Calculated properties

| formula | system | functional | remark | maximum total electron-impact ionization cross section [Å²] |
|---|---|---|---|---|
| gaseous Me2NNH2 | name: 1,1-dimethylhydrazine | binary-encounter-Bethe (BEB) theory on G0W0 levels//ωB97X-D3(BJ) | this method missed its lab check | 11.3 |
| gaseous PCl5 | name: phosphorus pentachloride | binary-encounter-Bethe (BEB) theory on G0W0 levels//ωB97X-D3(BJ) | this method missed its lab check | 19.9 |